DFT results

formula & symmetry & system & functional & remark & result \\
\hline
amorphous SiO2 with 4.1 OH per nm² & - & Mo(CO)6 adsorbed, 1.45 nm² cell & transition-state theory on optB88-vdW//r²SCAN+rVV10 & not checked against measurements; one patch of a glass that a learned potential made; the slab has a lower form & activation energy of non-dissociative desorption at 250 °C (Arrhenius) 0.84 eV; log10[k$_{des}$,mol (s⁻¹)] at 150 °C 7.5; log10[k$_{des}$,mol (s⁻¹)] at 250 °C 9.5; log10[k$_{des}$,mol (s⁻¹)] at 350 °C 10.8; log10[k$_{des}$,mol (s⁻¹)] at 450 °C 11.7 \\
[Ca(C$_3$H$_2$O$_4$)(H$_2$O)$_7$](aq) & - & square antiprismatic, singlet, ligand bound by 1 carboxyl O; ligand, in any protonation state: malonate & ωB97M-V/SMD//B3LYP-D4 with no outer waters & - & q$_{IAO}$(Ca) 1.75 e; intrinsic atomic orbital charge on the malonate ligand -1.73 e; average IAO charge per water ligand 0.00 e; highest IAO charge on any H atom 0.422 e \\
GaAs(110), with one OH on each top Ga and one H on each top As & - & etch step *Ga + *AsH2 + HCl(g) → *Ga-Cl + AsH3(g) (HCl turning AsH2 into AsH3; once the site has reacted with 1 HCl), 1.35 nm² slab cell & r²SCAN+rVV10 & the saddle covers only a later part of the step; the surface is metastable, as it has a lower form & zero-point energy correction to the transition-state energy, relative to the separated reactants 0.06 eV \\
decomposition of adsorbed cyclo[CH$_2$CH$_2$CH$_2$CH$_2$CH$_2$] to adsorbed cyclo[CH$_2$CH$_2$CH$_2$CH$_2$CH] and adsorbed H on Si-terminated IrSi(011) (cell axes b < a < c) & - & - & harmonic transition-state theory on optB88-vdW//rev-vdW-DF2 & the same calculation in rev-vdW-DF2 missed its lab check on barriers & log10 of the forward rate coefficient in s⁻¹ at 200 °C 1.5; log10 of the forward rate coefficient in s⁻¹ at 300 °C 3.4; log10 of the forward rate coefficient in s⁻¹ at 400 °C 4.6; log10 of the site-normalized backward rate constant in s⁻¹ at unit coverages, 300 °C 0.7; log10 γ at 300 °C, γ = reaction probability per gas-surface collision -7.7 \\
polar orthorhombic (Pca21) Hf0.25Zr0.75O2 with Ce on 3.12% of the cation sites & - & stress-free, one quasi-random Zr24Hf7CeO64 cell & DFT (PBEsol) & not checked against measurements & average high-frequency dielectric constant ε$_∞$ 5.52 \\
the gas-phase reaction La(OEt)3 + NH3 → La(NH2)(OEt)2 + EtOH & - & - & PBE0-D3(BJ) & not checked against measurements & ΔrH(298 K) 86.5 kJ mol⁻¹; entropy change of the reaction at 298 K and 1 bar 26 J/(mol K) \\
CH$_3$O adlayer on Al-terminated Al$_3$Ta(110) & - & slab cell with a surface area of 1.4 nm² & rev-vdW-DF2 & - & WF at 5.7 per nm² 2.88 eV; mean Bader charge per adsorbate at 5.7 per nm² -0.96 e; WF at 7.2 per nm² 2.76 eV; mean Bader charge per adsorbate at 7.2 per nm² -0.96 e; WF at 8.6 per nm² 2.62 eV; mean Bader charge per adsorbate at 8.6 per nm² -0.95 e \\
an isolated pair of neutral Cs atoms & - & lowest electronic state found, classical scattering by the repulsive part of the potential, by centre-of-mass energy & scalar-relativistic Hartree-Fock & not checked against measurements & transport cross-section σ$_{tr}$ at E = 100 eV 7.43 Å²; transport cross-section σ$_{tr}$ at E = 300 eV 4.33 Å²; transport cross-section σ$_{tr}$ at E = 1000 eV 2.26 Å²; transport cross-section σ$_{tr}$ at E = 3000 eV 1.17 Å² \\
elemental ruthenium & P6$_3$/mmc, no. 194 & freestanding (10-10) thin film (t = 0.7 nm), 6 atomic layers thick, both surfaces Ru-terminated and cut 0.78 Å above the subsurface layer, top surface covered by an ordered O overlayer of 8.7 atoms nm⁻² & r2SCAN meta-GGA & magnetic here, unlike the bulk, perhaps spuriously; functionals differ widely on its moments & electronic density of states D(E$_F$) per atom of the conducting material 1.09 states/(eV atom) \\
Y_i in CDO (SiCOH), CH3/Si = 2/3 & - & charge state +2, ground-state site in each structural model, averaged over models & r2SCAN meta-GGA & the glass is a bond-switching model & electrons lost by Y according to Bader charge analysis 1.74 e; net magnetic moment (spin) 1 μB \\
a-HfO$_2$ (6.7 OH/nm²) & - & reaction O-H* + HfCl4 → O-HfCl3* + HCl at a full inhibitor layer of iodoethane (bound by EtI → C2H5* + I*; 1.7 per nm²), less one molecule per cell,, in-plane cell area 1.19 nm² & optB88-vdW//r²SCAN+rVV10 & not checked against measurements; one patch of a glass that a learned potential made & transition-state level, with the zero of energy at the separated reactants -0.89 eV; surface reaction barrier starting from the adsorbed state 1.44 eV; increase in TS energy caused by the inhibitor, relative to the uninhibited surface, each at its best site 0.60 eV; E(adsorbed products) − E(separated reactants) -1.55 eV; reaction energy from the separated reactants to the separated products -0.92 eV \\
a-InZnO (In:Zn = 1:3) & - & O atom (neighbours Zn at 2.07 Å (which has 4 O), In at 2.14 Å (6 O), In at 2.18 Å (6 O), In at 2.18 Å (6 O)), pristine, quenched model 4, 1 eV broadening, energies calibrated against the measured ZnO peak & LAK with a full core hole on r²SCAN geometries & such values missed their lab check; a learned potential made the glass & onset energy of the oxygen K-edge NEXAFS spectrum at the 0.25 Mb level 531.91 eV; centroid energy of the O K-edge absorption spectrum between 528 and 548 eV 538.31 eV; X-ray absorption peak energy E$_p$ (O K edge, 1st of 4 peaks) 534.2 eV; O K-edge XAS peak position (peak 2 of 4) 538.2 eV; hν at O K-edge XAS peak 3 of 4 540.2 eV; O K-edge XANES peak energy (peak 4 of 4) 545.3 eV \\